When an N vacancy in the interfacial region of the h-BN/ML-MoS2 stack (5.1 Å into the h-BN from interface 2, at a site bonded to 3 B) is calculated with HISS (remark: one site in one model; shallow levels aren't counted), the lowest-energy charge state throughout the monolayer MoS2 gap is 1 e. When an O dangling bond (backed by one Al) with F in place of the O near the interface of amorphous Al2O3 on monolayer MoS2 (0.3 Å into the amorphous Al2O3 from interface 2) is calculated with r2SCAN+rVV10 (remark: one site in one model; shallow levels aren't counted), the lowest-energy charge state throughout the monolayer MoS2 gap is 0.00 e.